| Compound | Symmetry | Functional | Remark | Mixing enthalpy with respect to C2 TeS2 and C2 NbS2 [meV atom⁻¹] |
|---|---|---|---|---|
| monoclinic NbTeS4 | C2/m | HSE06+D3(BJ) | doubtful: the cell and its end members may not have kept one structure | 106.7 |